Computed values

Au9Zn2 (C2/m, No. 12) by DFT-HSE06 => computed electronic band gap 0.00 eV
IrCo4Al5 (P4/mmm, No. 123) by vdW-DF3-opt1 => D(E) averaged from about 0.2 eV below to about 0.2 eV above EF 0.449 states/eV per atom
CuGe4Se3Te2 (I4mm, No. 107) by LAK (remark: doubtful: it includes the strain energy of another functional's geometry) => ΔEf 0.05 eV/atom
WMo2ReS8, sheet, +1% uniaxial strain along the shortest lattice vector by DFT-r2SCAN => work function 4.25 eV
CoNiAl4O8 (F-43m, No. 216) by HLE17 (remark: not the ground state) => D(E) averaged from about 0.4 eV below to about 0.4 eV above EF 0.256 states/eV per atom, spin polarisation near the Fermi level -100 %, maximum atom-resolved spin moment 2.623 μ_B
WAg5Zn4 (P4/mmm, No. 123) by DFT-PBEsol => lowest optical phonon frequency at Γ (imaginary shown as negative) 35.36 cm^-1
Nb8Ni (I4/mmm) by DFT-r2SCAN => D(E) averaged from about 0.2 eV below to about 0.2 eV above EF 0.942 states/eV per atom
vanadium monotelluride (Cmcm, No. 63) by DFT-PBEsol => mass density 7.181 g/cm^3, nearest-neighbor distance averaged over all atoms 2.755 Å, cell length a 4.191 Å, unit-cell parameter b 7.187 Å, lattice parameter c 5.482 Å, ⟨dNN⟩ (Te site, 6-fold coordination) 2.771 Å